Calculated properties

## CsCl-type IrAl
PBE results
remark: doubtful
D(E) averaged from about 0.2 eV below to about 0.2 eV above EF: 0.236 states/eV per atom

## RuNiSi(10-10) in P-62m, No. 189, 11.5 Å film
r2SCAN results
D(E) averaged from about 0.2 eV below to about 0.2 eV above EF: 0.931 states/eV per atom

## YS, film with its surfaces parallel to the (001) planes, about 11 Å thick
r2SCAN results
D(E) averaged from about 0.2 eV below to about 0.2 eV above EF: 0.494 states/eV per atom

## In2GaTe3 in Immm, (100) surface, 8.7 Å film
PBE results
D(E) averaged from about 0.2 eV below to about 0.2 eV above EF: 0.462 states/eV per atom

## CsCl-type CoSi(110) in Pm-3m, No. 221, 9.8 Å film
PBE results
D(E) averaged from about 0.2 eV below to about 0.2 eV above EF: 0.608 states/eV per atom
spin polarization near the Fermi level: -2.25 %
maximum atom-resolved spin moment: 0.608 μ_B

## SnCu, film with its surfaces parallel to the (10-10) planes, about 11 Å thick
PBE results
remark: doubtful
D(E) averaged from about 0.2 eV below to about 0.2 eV above EF: 0.463 states/eV per atom

## Li, (0001) film, about 10 Å thick, with Au for the outermost Li
PBEsol results
D(E) averaged from about 0.2 eV below to about 0.2 eV above EF: 0.338 states/eV per atom

## PrScAgZn in P4mm, No. 99
r2SCAN results
D(E) averaged from about 0.2 eV below to about 0.2 eV above EF: 1.055 states/eV per atom
mean Fermi speed: 2.723 10⁵ m/s
spin polarization near the Fermi level: 43.47 %
maximum atom-resolved spin moment: 2.332 μ_B